* scission of the Si-N bond of Si(NH₂)(OH)₂-N(SiH₃)₂ (a Si3N4 model cluster) by H₂F₃⁻ in aqueous solution, 1 M etchant, 3 more waters treated explicitly, associative channel: ωB97M-V/SMD//B3LYP-D4 (remark: this method missed its lab check; probably overstates the barrier, as another protonated group would leave first; ωB97M-V's Si-N barriers are far below those from measured etch rates) ΔG‡ component at 25 °C from the electronic energy in vacuum 39.2 kJ mol⁻¹, solvation contribution to the Gibbs free energy of activation (implicit solvent, 25 °C) -2.4 kJ mol⁻¹, ΔZPE‡ at 25 °C -10.0 kJ mol⁻¹, thermal enthalpy term ΔH‡_therm of the Gibbs energy of activation at 25 °C -4.5 kJ mol⁻¹, activation entropy term −TΔS‡ at 25 °C 10.1 kJ mol⁻¹
* HF/H₃O⁺-mediated cleavage of the Nb–N bond in aqueous solution (oxidised niobium nitride surface modelled as a NbO(OH)₂-NHNbO(OH)₂ cluster), via initial addition of the incoming ligand to the metal, 1 M etchant as a preformed complex, 3 added explicit waters: ωB97M-V/SMD//B3LYP-D4 (remark: this method missed its lab check; the metal has fewer neighbors than in many solids, so may react far more easily than its film; the metal may hold too few waters; ωB97M-V's barriers on metals are below measured ones; forms with a further bridge, which can be much lower, were left out) ΔG‡ component at 25 °C from the electronic energy in vacuum 19.5 kJ mol⁻¹, solvation contribution to the Gibbs free energy of activation (implicit solvent, 25 °C) 18.3 kJ mol⁻¹, ΔZPE‡ at 25 °C -5.8 kJ mol⁻¹, thermal enthalpy term ΔH‡_therm of the Gibbs energy of activation at 25 °C 0.2 kJ mol⁻¹, activation entropy term −TΔS‡ at 25 °C -3.0 kJ mol⁻¹
* the aqueous oxidation of the Si-Si bond of SiH(NH2)2-SiH3 (a cluster model of silicon-rich nitride) by HO2⁻, 3 further explicit waters, etchant at 1 mol/L, multistep oxidation: ωB97M-V/SMD//B3LYP-D4 (remark: this method missed its lab check; probably overstates the barrier, as another protonated group would leave first) ΔG‡ component at 25 °C from the electronic energy in vacuum -80.6 kJ mol⁻¹, solvation contribution to the Gibbs free energy of activation (implicit solvent, 25 °C) 115.6 kJ mol⁻¹, ΔZPE‡ at 25 °C -1.9 kJ mol⁻¹, thermal enthalpy term ΔH‡_therm of the Gibbs energy of activation at 25 °C -4.0 kJ mol⁻¹, activation entropy term −TΔS‡ at 25 °C 9.7 kJ mol⁻¹
* H₃O⁺-promoted hydrolysis in water of the Y-O bond in Y(OH)₂(H₂O)-OSi(OH)₃, a cluster model of yttrium silicate, 1 M etchant, +3 explicit H2O, hydrolytic cleavage: ωB97M-V/SMD//B3LYP-D4 (remark: this method missed its lab check; the metal has fewer neighbors than in many solids, so may react far more easily than its film; the metal may hold too few waters; ωB97M-V's barriers on metals are below measured ones; forms with a further bridge, which can be much lower, were left out) ΔG‡ component at 25 °C from the electronic energy in vacuum -9.4 kJ mol⁻¹, solvation contribution to the Gibbs free energy of activation (implicit solvent, 25 °C) 59.5 kJ mol⁻¹, ΔZPE‡ at 25 °C -2.5 kJ mol⁻¹, thermal enthalpy term ΔH‡_therm of the Gibbs energy of activation at 25 °C -4.3 kJ mol⁻¹
* aqueous HF₂⁻ scission of the corner Si-C bond of SiH-CH₂ in the Si₄(CH₂)₆ cage cluster (other corners H-terminated), modelling SiC, explicit solvation by 3 extra waters, 1 molar etchant, direct channel, not via an adduct: ωB97M-V/SMD//B3LYP-D4 (remark: this method missed its lab check) ΔG‡ component at 25 °C from the electronic energy in vacuum 58.7 kJ mol⁻¹, solvation contribution to the Gibbs free energy of activation (implicit solvent, 25 °C) 50.5 kJ mol⁻¹, ΔZPE‡ at 25 °C 0.6 kJ mol⁻¹, thermal enthalpy term ΔH‡_therm of the Gibbs energy of activation at 25 °C 3.7 kJ mol⁻¹, activation entropy term −TΔS‡ at 25 °C 47.6 kJ mol⁻¹
* aqueous cleavage of the Ti-N bond of Ti(OOH)(OH)2-NHTi(OH)3 (a cluster model of titanium nitride in peroxide) by H2O2 (keeping its O-O bond), plus 3 explicit H2O, etchant conc. 1 M, route beginning with attachment of the incoming group to the metal: ωB97M-V/SMD//B3LYP-D4 (remark: this method missed its lab check; the vibrations don't confirm a saddle; the metal has fewer neighbors than in many solids, so may react far more easily than its film; the metal may hold too few waters; ωB97M-V's barriers on metals are below measured ones; forms with a further bridge, which can be much lower, were left out) ΔG‡ component at 25 °C from the electronic energy in vacuum 125.9 kJ mol⁻¹, solvation contribution to the Gibbs free energy of activation (implicit solvent, 25 °C) -61.0 kJ mol⁻¹, ΔZPE‡ at 25 °C -13.5 kJ mol⁻¹, thermal enthalpy term ΔH‡_therm of the Gibbs energy of activation at 25 °C 1.1 kJ mol⁻¹, activation entropy term −TΔS‡ at 25 °C -3.1 kJ mol⁻¹
* the aqueous cleavage of the Ge-O bond of Ge(SiH3)3-OH (a cluster model of SiGe) by HCl, 3 further explicit waters, etchant at 1 mol/L, its parts already together, associative path: ωB97M-V/SMD//B3LYP-D4 (remark: this method missed its lab check) ΔG‡ component at 25 °C from the electronic energy in vacuum -69.7 kJ mol⁻¹, solvation contribution to the Gibbs free energy of activation (implicit solvent, 25 °C) 27.6 kJ mol⁻¹, ΔZPE‡ at 25 °C 9.6 kJ mol⁻¹, thermal enthalpy term ΔH‡_therm of the Gibbs energy of activation at 25 °C 3.6 kJ mol⁻¹, activation entropy term −TΔS‡ at 25 °C 46.3 kJ mol⁻¹
* Si-N scission by HF with H₃PO₄ (aqueous, SiCN modeled as the cluster Si(CH₃)(NH₂)₂-NHSiH₃), microsolvated by 3 additional H2O, c(preassociated etchant) = 1 mol/L, associative path: ωB97M-V/SMD//B3LYP-D4 (remark: this method missed its lab check; probably overstates the barrier, as another protonated group would leave first; another of the molecules may react from a side branch more easily; ωB97M-V's Si-N barriers are far below those from measured etch rates) ΔG‡ component at 25 °C from the electronic energy in vacuum 131.8 kJ mol⁻¹, solvation contribution to the Gibbs free energy of activation (implicit solvent, 25 °C) -90.1 kJ mol⁻¹, ΔZPE‡ at 25 °C 0.7 kJ mol⁻¹, thermal enthalpy term ΔH‡_therm of the Gibbs energy of activation at 25 °C -1.3 kJ mol⁻¹, activation entropy term −TΔS‡ at 25 °C 1.8 kJ mol⁻¹
* wet-chemical oxidation of the Ge-Ge bond in the germanium model cluster Ge(OH)₃-GeH₃ by aqueous H₂O₂ containing F⁻, microsolvated by 3 additional waters, 1 M etchant with its components preassociated, oxidation via a stepwise route: ωB97M-V/SMD//B3LYP-D4 (remark: this method missed its lab check; probably too high, as this functional overestimates saddles with a long O-O bond; ωB97M-V's barriers for Ge and SiGe are far above those from measured etch rates) ΔG‡ component at 25 °C from the electronic energy in vacuum -35.1 kJ mol⁻¹, solvation contribution to the Gibbs free energy of activation (implicit solvent, 25 °C) 104.0 kJ mol⁻¹, ΔZPE‡ at 25 °C -4.8 kJ mol⁻¹, thermal enthalpy term ΔH‡_therm of the Gibbs energy of activation at 25 °C -1.9 kJ mol⁻¹, activation entropy term −TΔS‡ at 25 °C 57.9 kJ mol⁻¹
* aqueous scission of the silicon–oxygen bond in Si(OH)₃-OSi(OSiH₃)₃ (a molecular model for SiO₂) by HF in the presence of H₃O⁺, microsolvated by 3 additional H2O, c(preassociated etchant) = 1 mol/L, associative path: ωB97M-V/SMD//B3LYP-D4 (remark: this method missed its lab check) ΔG‡ component at 25 °C from the electronic energy in vacuum -81.9 kJ mol⁻¹, solvation contribution to the Gibbs free energy of activation (implicit solvent, 25 °C) 57.5 kJ mol⁻¹, ΔZPE‡ at 25 °C 21.8 kJ mol⁻¹, thermal enthalpy term ΔH‡_therm of the Gibbs energy of activation at 25 °C -5.7 kJ mol⁻¹, activation entropy term −TΔS‡ at 25 °C 70.5 kJ mol⁻¹
* Si–Cl bond rupture by F⁻(aq) in the post-halogen-etch silicon model cluster Si(SiH₃)₃–Cl, 1 M etchant, 4 more waters treated explicitly, associative channel: ωB97M-V/SMD//B3LYP-D4 (remark: this method missed its lab check; rough, as its top isn't a saddle) ΔG‡ component at 25 °C from the electronic energy in vacuum -70.1 kJ mol⁻¹, solvation contribution to the Gibbs free energy of activation (implicit solvent, 25 °C) 38.2 kJ mol⁻¹, ΔZPE‡ at 25 °C 6.6 kJ mol⁻¹, thermal enthalpy term ΔH‡_therm of the Gibbs energy of activation at 25 °C 0.8 kJ mol⁻¹, activation entropy term −TΔS‡ at 25 °C 51.7 kJ mol⁻¹
* scission of the Si-N bond of SiF₃-NHSiH₃ (a Si3N4 model cluster) by OH⁻ in aqueous solution, 1 M etchant, 4 more waters treated explicitly, associative channel: ωB97M-V/SMD//B3LYP-D4 (remark: this method missed its lab check; ωB97M-V's Si-N barriers are far below those from measured etch rates) ΔG‡ component at 25 °C from the electronic energy in vacuum 98.0 kJ mol⁻¹, solvation contribution to the Gibbs free energy of activation (implicit solvent, 25 °C) -24.5 kJ mol⁻¹, ΔZPE‡ at 25 °C -13.6 kJ mol⁻¹, thermal enthalpy term ΔH‡_therm of the Gibbs energy of activation at 25 °C -1.7 kJ mol⁻¹, activation entropy term −TΔS‡ at 25 °C 1.7 kJ mol⁻¹
* the aqueous cleavage of the Hf-O bond of HfF3-OHf(OH)3 (a cluster model of HfO2) by HF2⁻, 3 further explicit waters, etchant at 1 mol/L, a path on which the metal first binds the new group: ωB97M-V/SMD//B3LYP-D4 (remark: this method missed its lab check; the metal has fewer neighbors than in many solids, so may react far more easily than its film; the metal may hold too few waters; ωB97M-V's barriers on metals are below measured ones; forms with a further bridge, which can be much lower, were left out) ΔG‡ component at 25 °C from the electronic energy in vacuum 71.6 kJ mol⁻¹, solvation contribution to the Gibbs free energy of activation (implicit solvent, 25 °C) -20.1 kJ mol⁻¹, ΔZPE‡ at 25 °C -0.2 kJ mol⁻¹, thermal enthalpy term ΔH‡_therm of the Gibbs energy of activation at 25 °C -2.9 kJ mol⁻¹, activation entropy term −TΔS‡ at 25 °C 8.0 kJ mol⁻¹
* aqueous cleavage of the Sn-O bond of Sn(OH)3-OIn(OH)2(H2O) (a cluster model of an oxide of In, Ga, Zn or Sn, such as IGZO or ITO) by acid hydrolysis with H3O⁺, 1 M etchant, +3 explicit H2O, hydrolytic cleavage: ωB97M-V/SMD//B3LYP-D4 (remark: this method missed its lab check; the metal has fewer neighbors than in many solids, so may react far more easily than its film; the metal may hold too few waters; ωB97M-V's barriers on metals are below measured ones; forms with a further bridge, which can be much lower, were left out) ΔG‡ component at 25 °C from the electronic energy in vacuum 24.9 kJ mol⁻¹, solvation contribution to the Gibbs free energy of activation (implicit solvent, 25 °C) 29.0 kJ mol⁻¹, ΔZPE‡ at 25 °C -2.4 kJ mol⁻¹, thermal enthalpy term ΔH‡_therm of the Gibbs energy of activation at 25 °C -3.9 kJ mol⁻¹, activation entropy term −TΔS‡ at 25 °C 8.9 kJ mol⁻¹
* NH₄⁺-assisted cleavage by F⁻ of the Si–N bond in a Si(CH₃)(NH₂)₂-NHSiH₃ cluster representing SiCN in water, microsolvated by 3 additional H2O, c(preassociated etchant) = 1 mol/L, associative path: ωB97M-V/SMD//B3LYP-D4 (remark: this method missed its lab check; probably overstates the barrier, as another protonated group would leave first; ωB97M-V's Si-N barriers are far below those from measured etch rates) ΔG‡ component at 25 °C from the electronic energy in vacuum 81.2 kJ mol⁻¹, solvation contribution to the Gibbs free energy of activation (implicit solvent, 25 °C) -14.7 kJ mol⁻¹, ΔZPE‡ at 25 °C -8.2 kJ mol⁻¹, thermal enthalpy term ΔH‡_therm of the Gibbs energy of activation at 25 °C -4.7 kJ mol⁻¹, activation entropy term −TΔS‡ at 25 °C 11.4 kJ mol⁻¹
* the aqueous oxidation of the Si-Si bond of SiF3-SiH(SiH3)2 (a cluster model of silicon) by H2O2, 3 further explicit waters, etchant at 1 mol/L, multistep oxidation: ωB97M-V/SMD//B3LYP-D4 (remark: this method missed its lab check) ΔG‡ component at 25 °C from the electronic energy in vacuum -27.5 kJ mol⁻¹, solvation contribution to the Gibbs free energy of activation (implicit solvent, 25 °C) 26.6 kJ mol⁻¹, ΔZPE‡ at 25 °C 2.6 kJ mol⁻¹, thermal enthalpy term ΔH‡_therm of the Gibbs energy of activation at 25 °C -2.7 kJ mol⁻¹, activation entropy term −TΔS‡ at 25 °C 60.1 kJ mol⁻¹